Calculated properties

Zr4CuHg (P4/mmm) was studied in SevenNet-l3i5 (machine-learned potential), where its lowest optical phonon at the zone centre (negative if imaginary) equals 54.45 cm⁻¹.
tetragonal NbNiAl$_{2}$ (I$\bar{4}$m2) was studied in DFT-PBEsol, where its lowest optical phonon at the zone centre (negative if imaginary) equals 130.9 cm⁻¹.
rhombohedral BiSbI$_{6}$ (R3) was studied in PBE+D3(BJ), where its lowest optical phonon at the zone centre (negative if imaginary) equals 35.14 cm⁻¹.
Si5CGe4 (R3m) was studied in MACE-MPA-0 (machine-learned potential), where its lowest optical phonon at the zone centre (negative if imaginary) equals 54.07 cm⁻¹.
monoclinic MgCdZn$_{2}$Te$_{4}$ (Cm) was studied in SevenNet-l3i5 (machine-learned potential), where its lowest optical phonon at the zone centre (negative if imaginary) equals 32.17 cm⁻¹.
Within PBE+D3(BJ), rhombohedral BiSbBr$_{6}$ (R3) is found to have a lowest optical phonon at the zone centre (negative if imaginary) of 38.59 cm⁻¹ and a mean electronic relative permittivity of 5.146.
orthorhombic In$_{3}$P$_{2}$As (Imm2) was studied in PET-MAD-S 1.6+D3(BJ) (machine-learned potential), where its lowest optical phonon at the zone centre (negative if imaginary) equals 59.17 cm⁻¹.
Within MEAM (force field), monoclinic Mn$_{2}$Fe$_{3}$ (C2/m) is found to have a lowest optical phonon at the zone centre (negative if imaginary) of 187.5 cm⁻¹.
Within MACE-MPA-0 (machine-learned potential), D019 Mg$_{3}$Sn is found to have a lowest optical phonon at the zone centre (negative if imaginary) of 73.00 cm⁻¹.
Within PET-MAD-S 1.6 (machine-learned potential), rhombohedral SnGeSeTe (R3m) (remark: doubtful: it relaxed to a cell whose proportions differ from the given one's by over 8%) is found to have a lowest optical phonon at the zone centre (negative if imaginary) of 50.15 cm⁻¹.
Within DFT-PBE, hexagonal MoSiC$_{2}$ (P6$_{3}$mc) is found to have a lowest optical phonon at the zone centre (negative if imaginary) of 79.42 cm⁻¹.
monoclinic Bi$_{2}$Sb$_{4}$Te$_{9}$ (C2/m) was studied in PET-OMAD-S+D3(BJ) (machine-learned potential), where its lowest optical phonon at the zone centre (negative if imaginary) equals 39.73 cm⁻¹.